| formula | case | functional | remark | result |
|---|---|---|---|---|
| Si(111) slab with every first-layer Si singly terminated by H | O atom (in H2O4Ru; bonded to H and Ru, and to Si of the surface; one of 2 alike) of reacted RuO4 (split into Ru (on Si), 2 × OH (with H from the slab, on Si) and 2 × O (on Si)), coverage = 0.87/nm2 | r2SCAN+rVV10 | other products may be lower | bond length O-H 0.96 Å; bond length O-Ru 2.22 Å; bond length O-Si (to the surface) 1.72 Å; height above the adsorbate-free surface's top heavy atom 1.8 Å |
| amorphous Al2O3 surface at a coverage of 7.2 OH per nm² | surface O atom (bonded to H and 2 Al; donating an H bond to O; 2.5 Å below the adsorbate-free surface's top heavy atom) beside intact adsorbed BCl3, coverage = 0.90/nm2 | r2SCAN+rVV10 | one small patch, and a learned potential made the glass; the surface is metastable, as it has a lower form; a bond of the surface opens | bond length O-H 1.00 Å; shortest bond length O-Al 1.79 Å; longest bond length O-Al 1.80 Å; hydrogen-bond length from H to its acceptor (donated to O) 1.74 Å |
| hydroxylated monoclinic HfO2(-111) surface (2.3 terminal OH/nm², 2.3 bridging OH/nm²) | surface O atom (bonded to H and 2 Hf; 0.3 Å below the adsorbate-free surface's top heavy atom) beside intact adsorbed aniline, coverage = 0.76/nm2 | r2SCAN+rVV10 | - | bond length O-H 0.96 Å; shortest bond length O-Hf 2.21 Å; longest bond length O-Hf 2.31 Å |
| α-cristobalite SiO2 (101) with silanol number α_OH = 4.9 nm⁻² (single silanols) | surface O atom (bonded to H and Si, and to Al of the adsorbate; donating an H bond to O; 0.2 Å below the adsorbate-free surface's top heavy atom) beside the adsorbed product of the step O-AlMe2* + O3 → O-AlMe(CH2-OOOH)* (earlier: AlMe3 monomer binds at O-H and loses Me as CH4), coverage = 0.61/nm2 | r2SCAN+rVV10 | the product may have lower forms | bond length O-H 0.99 Å; bond length O-Si 1.69 Å; bond length O-Al (to the adsorbate) 1.94 Å; hydrogen-bond length from H to its acceptor (donated to O) 1.95 Å |
| bare monoclinic-phase ZrO2 (-111) substrate | surface O atom (bonded to H and 2 Zr; 0.1 Å above the adsorbate-free surface's top heavy atom) beside reacted HF (split into F (on Zr) and H (on O)), coverage = 0.75/nm2 | r2SCAN+rVV10 | other products may be lower | bond length O-H 0.96 Å; bond length O-Zr 2.19 Å |
| bare a-InGaZnO4 | surface O atom (bonded to H, Ga and In; 0.1 Å below the adsorbate-free surface's top heavy atom) beside reacted HF (split into F (on In and Zn) and H (on O)), coverage = 0.86/nm2 | r2SCAN+rVV10 | one small patch, and a learned potential made the glass; other products may be lower | bond length O-H 0.96 Å; bond length O-Ga 1.91 Å; bond length O-In 2.13 Å |
| clean Mo(110) | O atom (bonded to H and C, and to Mo of the surface) of intact adsorbed MeOH, coverage = 0.89/nm2 | r2SCAN+rVV10 | at best metastable, as a reacted form is lower | bond length O-H 0.97 Å; bond length O-C 1.44 Å; bond length O-Mo (to the surface) 2.25 Å; height above the adsorbate-free surface's top heavy atom 2.4 Å |
| clean Rh(111) | O atom (bonded to H and C, and to Rh of the surface) of intact adsorbed iPrOH, coverage = 1.01/nm2 | r2SCAN+rVV10 | - | bond length O-H 0.97 Å; bond length O-C 1.46 Å; bond length O-Rh (to the surface) 2.22 Å; height above the adsorbate-free surface's top heavy atom 2.3 Å |